With r²SCAN with spin–orbit coupling, we obtain for tr6-calcium digermanide (after r2SCAN structural relaxation) a Sharvin conductance per unit area through the (0001) plane of 0.0567 ×10¹⁵ S/m², a Sharvin conductance per unit area through the (10-10) plane of 0.0755 ×10¹⁵ S/m², a Sharvin conductance per unit area through the (11-20) plane of 0.0756 ×10¹⁵ S/m² and a Sharvin conductance per unit area through the (10-11) plane of 0.0759 ×10¹⁵ S/m².